Within r2SCAN, a Ga atom (bonded to 4 O; 2.99 Å from the defect) at an O vacancy (charge +2; the missing O was bonded to 1 In and 2 Ga; nearest metals Ga at 2.0 Å, In at 2.1 Å, In at 2.8 Å, Ga at 3.0 Å and Ga at 3.1 Å) in a-InGaZnO4 (cooling rate 270 K/ps) (remark: not checked against measurements; a learned potential made the glass; without the cell's charged background, about 0.2 eV higher per unit of positive charge; with the core hole its sign may differ) is found to have a ΔE_B(Ga 1s, initial state) with respect to the pristine-film Ga average of 0.62 eV and an initial-state Ga 1s core-level binding energy shift relative to the same atom in the defect-free structure of 0.37 eV.

Within r2SCAN, a nearest-neighbor Cu_Zn–Na_Zn pair in ZnO (zinc oxide) (in its lowest form at each charge) (remark: not checked against measurements) is found to have a defect relaxation volume for q = 0 of 3.6 Å³, a rate of change of formation energy with (001) in-plane biaxial tensile strain at charge 0 of -30 meV/%, a strain derivative of the defect formation energy for uniaxial stress along [100] (tensile strain positive), charge state 0, minimum over defect orientations of -12 meV/% and a strain sensitivity of the defect formation energy under [100] uniaxial tensile stress, signed maximum over orientations (q = 0) of 1 meV/%.

Within r²SCAN+rVV10, the etch step (*Si)2(*SiH)Si• + CHF3(g) → (*Si)2(*SiH)SiF + CHF2(g) (the dangling bond taking F from CHF3) on Si(100)-(2×1), with one H on each dimer atom (1.18 nm² cell) is found to have a change in surface-normal dipole per cell at the TS vs. the pre-reaction surface (outward positive) of 0.25 e Å, a Hirshfeld (stockholder) charge of the reacting silicon atom in the activated complex of 0.08 e, a Hirshfeld (stockholder) charge of the reacting carbon atom in the activated complex of 0.24 e, a Hirshfeld (stockholder) charge of the reacting fluorine atom in the activated complex of -0.16 e and a post-reaction outward dipole of the simulation cell minus that of the pre-reaction surface (any gas-phase product excluded) of -0.12 e Å.

Co on Mo's site beside a vacancy of Se in free-standing monolayer 2H-MoSe2 was studied in r²SCAN+rVV10 (remark: a lower bound, as the guest's own compounds aren't counted; not checked against measurements), where its neutral-state formation energy at Mo-rich chemical potentials, with hexagonal close-packed cobalt as the Co source equals 3.71 eV and its neutral-state formation energy at Se-rich chemical potentials, with hexagonal close-packed cobalt as the Co source equals 2.69 eV.

Within r²SCAN ΔSCF on r²SCAN+rVV10 geometries, a W atom (bonded to 6 F) of intact adsorbed WF6 on fluorinated monoclinic HfO2(-111), with 18.3 F per nm² (coverage 0.76 per nm²) (remark: not checked against measurements; the surface is metastable, as it has a lower form; a bond of the surface opens; less sure for a transition metal in a compound) is found to have a W 4f7/2 initial-state shift vs. W bound to 6 F in WF6(g) of 1.05 eV.

Within HSE06 ΔSCF on r²SCAN+rVV10 geometries, an N atom (in C9H24N3O3Zr; bonded to 2 C and Zr; one of 3 alike) of the adsorbed product of the step O-Zr(NEtMe)3* + O3 → O-Zr(NEtMe)2(NMeCHMe-OOOH)* (earlier: Zr(NEtMe)4 binds at O-H and loses NEtMe as HNEtMe) on (101)-oriented α-cristobalite SiO2 with a single-silanol surface concentration of 4.9 × 10¹⁴ cm⁻² (coverage 0.61 per nm²) (remark: its lab check passed, but had no case like this; the product may have lower forms) is found to have a N 1s BE (vs. E_vac of the adsorbate-free surface, one-point calibration to experiment) of 402.84 eV.

The band of the skeletal bend at N bonded to two C and two Ru (mixed with the rock of CH3 bonded to N; skeletal bend at N bonded to two C, Ru and Ti; the higher in wavenumber of 2 such; 2 modes per cell) at the reacting site after the step Ti(NMe2)4 → Ti(NMe2)3* + NMe2* on bare Ru(0001) (1.0 nm² cell) was studied in r²SCAN+rVV10 (remark: the product may have lower forms), where its band composition (share of the assigned motion) equals 24 %.

A nearest-neighbor Ga_Zr–V_O pair in baddeleyite (zirconia) (charge +2, spin 1/2, on the O site with 3 Zr at a mean 2.09 Å, about C1 symmetry, nucleus: O with 1 Ga at 1.97 Å and 2 Zr at 2.18 to 2.68 Å, with the most spin) was studied in DD-PBE0 on HSE06 geometries, where its a_iso(¹⁷O) equals -48.7 MHz, its ¹⁷O dipolar hyperfine coupling T (A∥ = a_iso + 2T) equals -124 MHz, its eQV_zz/h at the ¹⁷O nucleus equals -12.4 MHz and its N↑ − N↓ in the atom's Voronoi cell equals 0.823 electrons.

An ordered monolayer of the amine C4H11N (R-NH2 → RNH2*, R = butyl) on bare (111)-oriented nickel surface (3.85 molecules per nm², 1 per cell) was studied in r²SCAN+rVV10 on rev-vdW-DF2 geometries (remark: this kind of calculation missed its lab check; such changes were mostly too negative), where its work function shift relative to the uncoated surface equals -2.70 eV.

Within rev-vdW-DF2, the reaction SiH3Cl* → SiH2Cl* + H* on Co/Si-terminated CoSi(100) precovered with 4.3 PF3 per nm² (1.17 nm² cell) (remark: this method missed its lab check on clean surfaces' barriers; it may split as it lands) is found to have a barrier height from the adsorbed reactant to the transition state of 0.11 eV.

An O atom (bonded to 3 Ga at 1.81 to 1.97 Å) (the lower in coupling of 2 such) in amorphous In-Ga mixed oxide with a molar In-to-Ga ratio of 1:2 (defect-free, quenched sample 4) was studied in r²SCAN with semicore states (remark: such values missed their lab check; a learned potential made the glass), where its oxygen-17 quadrupolar coupling C_Q equals 5.32 MHz.

Within B3LYP-D4/C-PCM, the intermediate in the aqueous oxidation of the Si-H bond of Si(SiH3)F2-H (a cluster model of silicon) by H2O2 with F⁻ (3 further explicit waters, etchant at 1 mol/L, its parts already together, multistep oxidation; at this point: adduct) is found to have an interatomic distance r(Si-H) for the bond to the departing group of 1.490 angstrom, a length of the new Si-O bond of 1.820 angstrom and a new bond–leaving group bond angle of 83 degrees.

The etch step Cl2(g) → Cl (on 1 Al) + Cl (on 1 O), with the surface's O-Al formed (Cl2 breaking its Cl-Cl bond) on bare α-Al2O3(0001) (1.37 nm² cell) was studied in transition-state theory on RPBE//r²SCAN+rVV10 (remark: not checked against measurements), where its common logarithm of the reaction frequency per free site in s⁻¹ at 25 °C, gas supplied at 1 Torr equals -4.9, its common logarithm of the reaction frequency per free site in s⁻¹ at 250 °C, gas supplied at 1 Torr equals -1.9, its common logarithm of the reaction frequency per free site in s⁻¹ at 600 °C, gas supplied at 1 Torr equals -0.1, its common logarithm of the elementary-step rate constant in s⁻¹ at 25 °C, referenced to the adsorbed state equals 2.2 and its common logarithm of the elementary-step rate constant in s⁻¹ at 250 °C, referenced to the adsorbed state equals 6.6.

An O atom (neighbours Ga at 1.87 Å (which has 4 O), Zn at 1.99 Å (4 O), Zn at 2.02 Å (4 O), Zn at 2.26 Å (3 O); 3.45 Å from the defect) at an O vacancy (charge 0; the missing O was bonded to 4 Zn; nearest metals Zn at 1.6 Å, Zn at 1.8 Å, Zn at 1.8 Å, Zn at 2.9 Å and Zn at 3.1 Å) in amorphous In-Ga-Zn oxide (In:Ga:Zn = 1:3:6) (1 eV broadening, energy scale calibrated to ZnO's measured peak) was studied in r²SCAN with half a core hole (remark: such values missed their lab check; a learned potential made the glass), where its O K-edge absorption threshold (taken at a cross-section of 0.25 Mb) equals 531.95 eV, its absorption-weighted mean photon energy ⟨E⟩ at the O K edge from 528 to 548 eV equals 538.73 eV and its X-ray energy at which the O K-edge absorption has its only peak equals 536.8 eV.

An O atom (of a hydroxyl; neighbours Ga at 2.15 Å (which has 5 O), In at 2.16 Å (5 O), In at 2.35 Å (6 O); H at 0.979 Å; 0.98 Å from the defect) at interstitial H (charge +1; as a hydroxyl; nearest metals Ga at 2.5 Å, In at 2.6 Å, In at 2.9 Å, Ga at 3.1 Å and Ga at 3.2 Å) in amorphous In-Ga mixed oxide with a molar In-to-Ga ratio of 1:1 was studied in HSE06 on r²SCAN geometries (remark: such values missed their lab check; a learned potential made the glass), where its oxygen-17 quadrupolar coupling C_Q equals -5.93 MHz and its η_Q equals 0.82.

Within r²SCAN+rVV10//rev-vdW-DF2, the reaction SiH3CH3* → SiH2CH3* + H* on Si-terminated MnP-type RhSi(011) (axes b < a < c) precovered with 4.4 CH2CHCH2 per nm² (1.58 nm² cell) (remark: not checked against measurements) is found to have a reaction energy for separately adsorbed reactants and products of -0.70 eV.

HCOOH* → CHOH* + O* on Ir(111) at an hfac precoverage of 1.9 nm⁻² (1.61 nm² cell, hfac: hexafluoroacetylacetonate) was studied in harmonic transition-state theory on RPBE//rev-vdW-DF2, where its log10 of the reverse rate constant in s⁻¹ at 300 °C, per site at unit coverages equals 6.9.

the aqueous cleavage of the Ta-O bond of TaO(OH)2-OTaO(OH)2 (a cluster model of Ta2O5) by HF (1 further explicit water, etchant at 1 mol/L, a path on which the metal first binds the new group) was studied in LC-ωPBE-D3(BJ)/SMD//B3LYP-D4 (remark: this method missed its lab check; the metal has fewer neighbors than in many solids, so may react far more easily than its film; the metal may hold too few waters; ωB97M-V's barriers on metals are below measured ones; forms with a further bridge, which can be much lower, were left out), where its Gibbs energy of activation at 25 °C taken as the largest increase from the reactants or any preceding minimum equals 58.5 kJ/mol and its common logarithm of the transition-state theory (TST) rate per bond per second in 1 molar etchant at 25 °C equals 2.5.

Within a mean-field microkinetic model on rev-vdW-DF2 (worse than guessing on published processes), thermal ALD of ZrSi2 on Si-terminated ZrSi2(021) (axes c < a < b) from Zr(N(CH3)2)4, then SiH2Cl2 (doses: 10 Pa for 2 s then 100 Pa for 10 s, with 5 s purges) (remark: this model missed its lab check; growth from the precursor alone may be false; the model has no sink for the precursor's carbon, so any that stays limits growth; some by-products' volatility is assumed; saturation is unsure, as dense layers rebuild the surface; unlimited, CVD-like growth from an endless supply of gas, off the film's composition, with solid C favoured; not yet steady) is found to have a net GPC (Si, 200 °C) of 0.16 atoms/nm² and a net GPC (Zr, 200 °C) of 0.16 atoms/nm².

the Si2H6* → 2SiH3* step on Si-terminated TaSi2(10-12) + 6.5 I/nm² (1.53 nm² cell) was studied in harmonic transition-state theory on r²SCAN+rVV10//rev-vdW-DF2 (remark: the same calculation in rev-vdW-DF2 missed its lab check on clean surfaces' barriers; the surface itself rearranges; an adsorbed state may be short-lived; the layer rearranges into a higher form than its reference, and a lower one may exist; the search may have missed a lower arrangement of the layer; no saddle, and the path may rise further), where its log10 k_fwd (s⁻¹) at 200 °C equals -8.1, its log10 k_fwd (s⁻¹) at 300 °C equals -5.1 and its log10 k_fwd (s⁻¹) at 400 °C equals -3.0.

Within optB86b-vdW, 4-layer InSe with AbbA BccB CbbC AccA stacking (sites lettered from the bottom, anions in capitals) (remark: not checked against measurements; sensitive to the choice of valence shells) is found to have a binding energy per interface between layers of 18.73 meV/Å².

the aqueous etch step in which HF and H3O⁺ together break the Si-O bond of the Al-silicate cluster SiF3-OAl(OH)2(H2O) (3 further explicit waters, etchant at 1 mol/L, its parts already together, associative path) was studied in r²SCAN-D4/SMD//B3LYP-D4 (remark: this method missed its lab check; the change with temperature is unreliable; the metal has fewer neighbors than in many solids, so may react far more easily than its film; the metal may hold too few waters; forms with a further bridge, which can be much lower, were left out), where its decadic logarithm of the Eyring–Polanyi rate per bond in s⁻¹ at 80 °C with the pre-formed etchant complex at 1 mol dm⁻³ equals 5.6.

A C atom (bonded to 3 Si at 1.78 to 1.79 Å; 2.1 Å from the defect's centre; 3.5 Å into the 4H-SiC from the interface) at a Si vacancy (charge -3; spin moment 1 μB; 5.3 Å into the 4H-SiC from the interface) in a stack of SiO2-covered 4H-SiC(11-20) was studied in HSE06 ΔSCF (remark: atoms' shifts narrowly missed their lab check; one small model of the interface; the mean of any spin-split line), where its C 1s core-level shift relative to the same atom in the defect-free structure equals -3.17 eV.

Within HSE06 on r²SCAN geometries, an O atom (neighbours Zn at 2.00 Å (which has 3 O), In at 2.14 Å (5 O), In at 2.22 Å (5 O), Zn at 2.23 Å (5 O), Zn at 2.24 Å (5 O); 2.85 Å from the defect) at an O vacancy with one H 2.7 Å away (charge 0; as H on metal; the missing O was bonded to 1 In and 3 Zn; the metals nearest to the vacant site are Zn at 1.8 Å, Zn at 1.9 Å, Zn at 1.9 Å, In at 2.6 Å and In at 2.9 Å) in amorphous In-Zn oxide (In:Zn = 1:2) (remark: not checked against measurements; a learned potential made the glass; it may ionize in a larger cell; this form is never the stable one in HSE06) is found to have an isotropic hyperfine interaction constant of the ¹⁷O nucleus of -39.0 MHz, a principal ¹⁷O hyperfine coupling constant of smallest magnitude of -30.9 MHz, a ¹⁷O hyperfine principal value (intermediate in magnitude) of -31.1 MHz and a ¹⁷O hyperfine coupling A_zz (largest-magnitude principal value) of -55.1 MHz.